First-principles data

r²SCAN on r²SCAN+rVV10 geometries run on OH-terminated α-cristobalite SiO2(101) bearing 4.9 single Si–OH groups per square nanometer, N atom (in C4H12NSi; bonded to 2 C and Si; accepting an H bond from O) of the adsorbed product of the step O-H* + SiH2(NEt2)2 → O-SiH2(NEt2)* + HNEt2, adsorption density 0.61 nm⁻² (remark: the product may have lower forms) finished: Q_Bader of N (ground state) = -1.51 e, Bader charge of N with the core hole (hole charge included) = -1.33 e, gain in QTAIM electron population of the adsorbate due to the core hole (exaggerates the charge transfer) = 0.13
r²SCAN+rVV10 run on amorphous HfO2 with 6.7×10¹⁴ OH/cm², reaction O-H* + O-Hf(NEtMe)3* → (O)2Hf(NEtMe)2* + HNEtMe (later ligand exchange; following O-H* + Hf(NEtMe)4 → O-Hf(NEtMe)3* + HNEtMe; the grafted Hf is bonded to two O and one OH of the surface), in-plane supercell area 1.19 nm² (remark: one patch of a glass that a learned potential made) finished: R(H-N) in the transition-state geometry, new bond = 1.47 Å, transition-state interatomic distance of the O–H bond broken in the reaction = 1.11 Å, transition-state interatomic distance of the Hf–N bond broken in the reaction = 2.18 Å, lower bound on the imaginary frequency of the transition state = 321 cm-1
r2SCAN run on Al at the Ir(111)/TiN(111) coincidence interface with N-terminated TiN, Γ = 1/1.02 atoms/nm², 16:13 interface supercell, twisted by 13.9°, TiN lattice strained 0.8% and 0.8% (remark: this method missed its lab check; an idealized interface, with no sites tried inside the TiN) finished: effect of solute on work of separation, per solute atom, Rice-Wang (positive = cohesion-enhancing, negative = embrittling), TiN-side fracture surface carrying the solute = 0.63 eV, change in work of separation per unit area, solute on the TiN fracture surface = 0.10 J/m2
rev-vdW-DF2 run on Si3H8 on the CH2CHCH2-modified CoSi2(111) slab (silicon termination, initial CH2CHCH2 surface density 6.3 per nm²), slab cell with a surface area of 1.12 nm² (remark: the surface itself rearranges; the search may have missed a lower arrangement of the layer) finished: adsorbate net charge from Bader charge analysis = 0.01 e, work function change upon adsorption, ΔΦ = 0.07 eV, highest-frequency harmonic mode of the adsorbate = 2170 cm-1